DFT results

LDA run on In2SeS (R3m, no. 160), two-dimensional structure, layer count 4 finished: cleavage energy = 0.2 J/m²
r²SCAN+rVV10 run on GST124 (R3m, no. 160), two-dimensional structure, layer count 2 finished: cleavage energy = 0.4 J/m²
PBE+D3(BJ) run on zinc bismuth selenide (ZnBi2Se4) (R-3m, no. 166), two-dimensional structure, layer count 2 finished: cleavage energy = 0.4 J/m²
r²SCAN+D3(BJ) run on zirconium tin sulfide (ZrSnS4) (P2/m, no. 10), two-dimensional structure, layer number N = 1 finished: cleavage energy = 0.3 J/m²
PBE+D3(BJ) run on InBiSb2Te6 (Cm, no. 8), two-dimensional structure, layer number N = 1 finished: cleavage energy = 0.5 J/m²
r²SCAN+D4 run on Sb2SeTe2 (R3m, no. 160), two-dimensional structure, layer number N = 1 finished: cleavage energy = 0.3 J/m²
PET-MAD-S 1.6+D3(BJ) (machine-learned potential) run on Sb2SSeTe (R3m, no. 160), two-dimensional structure, layer count 3 finished: cleavage energy = 0.4 J/m²
rev-vdW-DF2 run on tin mercury sulfide (SnHgS2) (R3m, no. 160), two-dimensional structure, layer number N = 1 finished: cleavage energy = 0.8 J/m²
r²SCAN+rVV10 run on B2O3 (R-3c), sheet, 1 layer finished: cleavage energy = 0.3 J/m²
PBE+D3(BJ) run on GaTeCl (Pnnm, no. 58), two-dimensional structure, layer count 2 finished: cleavage energy = 0.3 J/m²
PBE+D3(BJ) run on Ga2TeSe (Cm, no. 8), two-dimensional structure, layer number N = 1 finished: cleavage energy = 0.3 J/m²
PBE+D3(BJ) run on MoSSe (P-3m1, no. 164), two-dimensional structure, layer count 3 finished: cleavage energy = 0.6 J/m²
CHGNet 0.3.0+D3(BJ) (machine-learned potential) run on tungsten molybdenum sulfide (WMo2S6) (Cm, no. 8), two-dimensional structure, layer count 2 finished: cleavage energy = 0.5 J/m²
MACE-MPA-0+D3(BJ) (machine-learned potential) run on Sn4S5Se3 (Pm), sheet, 1 layer finished: cleavage energy = 0.4 J/m²
PBE+D3(BJ) run on GaInSSe (P-3m1, no. 164), two-dimensional structure, layer count 2 finished: cleavage energy = 0.3 J/m²
PBE+D3(BJ) run on SnCuO2 (P4mm), sheet, 2 layers finished: cleavage energy = 0.4 J/m²